## Au7Sb (C2/m)
r2SCAN results
worst-axis ρ_0λ: 14.7 ×10⁻¹⁶ Ω m²

## Au5Zn3 (Immm)
r2SCAN results
worst-axis ρ_0λ: 10.3 ×10⁻¹⁶ Ω m²

## Mn3C (Pnma)
r2SCAN results
worst-axis ρ_0λ: 21.0 ×10⁻¹⁶ Ω m²
current spin polarization: -9 %

## Al4CaPd (Cmcm)
r2SCAN results
worst-axis ρ_0λ: 24.5 ×10⁻¹⁶ Ω m²

## Pd5Te2 (C2/c)
r2SCAN results
worst-axis ρ_0λ: 25.5 ×10⁻¹⁶ Ω m²

## Mg4HfZn5 (P4/mmm)
r2SCAN results
worst-axis ρ_0λ: 19.1 ×10⁻¹⁶ Ω m²

## TiCoSi (P-62m)
r2SCAN results
worst-axis ρ_0λ: 37.1 ×10⁻¹⁶ Ω m²

## HfNi2Sn2 (P4/nmm)
r2SCAN results
worst-axis ρ_0λ: 27.5 ×10⁻¹⁶ Ω m²

## AlSr2Zn (R3m)
r²SCAN+rVV10 results
worst-axis ρ_0λ: 22.2 ×10⁻¹⁶ Ω m²
current spin polarization: -6 %

## HfNiPd (I4mm)
r2SCAN results
worst-axis ρ_0λ: 17.1 ×10⁻¹⁶ Ω m²

## Hf2Pd2Sn (P4/mbm)
r2SCAN results
worst-axis ρ_0λ: 32.7 ×10⁻¹⁶ Ω m²

## PtRh5Te12 (C2/m)
r²SCAN+rVV10 results
worst-axis ρ_0λ: 70.1 ×10⁻¹⁶ Ω m²

## Co2Hf8Pt (C2/m)
r2SCAN results
worst-axis ρ_0λ: 41.2 ×10⁻¹⁶ Ω m²

## Zr2Nb4C3Sb3 (C2/c)
r2SCAN results
worst-axis ρ_0λ: 28.0 ×10⁻¹⁶ Ω m²

## Cu2GaNiY (Imm2)
r2SCAN results
worst-axis ρ_0λ: 20.4 ×10⁻¹⁶ Ω m²

## Au6Ba2InSi (R-3m)
r2SCAN results
worst-axis ρ_0λ: 30.5 ×10⁻¹⁶ Ω m²